Calculated properties

crystal  symmetry  theory  atomic volume [Å³ per atom]
Zr4Rh4AsP3  P-43m  GGA-PBEsol  17.5
MgPtPdSn  F-43m  SCAN+rVV10  16.3
TaW  Fd-3m  GGA-PBEsol  16.5
ordered Cd0.75Hg0.25S0.5Se0.5  Pmm2  r²SCAN+D4  26.9